Calculated properties

Ba-Ni-Sn compound BaNiSn$_3$ (I4mm) by PBEsol → E$_{form}$ -0.6 eV per atom